First-principles data

DFT-PBEsol predicts that cubic MgPtNiIn (space group F-43m) (at 8 GPa) has a DOS within ~0.2 eV of E_F of 0.483 states/eV per atom and an average band velocity magnitude at E_F of 6.953 10⁵ m/s.